Calculated properties

1. ZrHfSi2 (space group Pmn21): r2SCAN meta-GGA calculated density 7.835 g cm⁻³, mean distance to the closest neighbouring atom 2.588 Å, lattice parameter a 3.782 Å, b lattice parameter 6.934 Å, lattice parameter c 5.268 Å, mean interatomic distance between hafnium and its 7 nearest neighbouring atoms 2.756 Å
2. W₂HfVS₈ (space group Pma2), (2,2) superlattice: r2SCAN+D3(BJ) E_form -1.07 eV atom⁻¹
3. B₂AsP (space group P4̄m2), (3,3) superlattice: DFT-LDA mean atomic volume 12.4 Å^3/atom
4. MnFeNi₄GaSi (space group P4mm), (2,2) superlattice: r2SCAN meta-GGA (remark: doubtful: it relaxed to a cell whose proportions differ from the given one's by over 8%) E_form -0.35 eV atom⁻¹
5. PtPdGe (space group P4/nmm): vdW-DF3-opt2 density of states N(E) averaged over approximately EF ± 0.4 eV 0.191 states/eV per atom
6. theta-TaN (space group P-6m2): GGA-PBEsol E_form -1.33 eV atom⁻¹ [experiment: TaN (phase not stated): formation enthalpy -252 kJ/mol (298 K)]
7. Ag₅Pd₅Sn₂ (space group Pmmm), (1,1) superlattice: r2SCAN meta-GGA (remark: doubtful: two programs disagree under PBEsol) spectral reflectance at 589 nm 66.52 %, imaginary part of the refractive index at 589 nm 3.763, real refractive index (193 nm) 1.320
8. ordered Y₃Ru₂Zn₀.₅Cd₀.₅ (space group P4/mmm), (1,1) superlattice: GGA-PBEsol mean atomic volume 20.4 Å^3/atom